compound	system	functional	remark	shortest C_ads–Ti_surf bond distance [Å]
CO + bare TiN(111) (Ti-terminated) system	not dissociated, surface concentration 1.08E14 cm-2	RPBE	the slab's magnetism is unchecked	1.98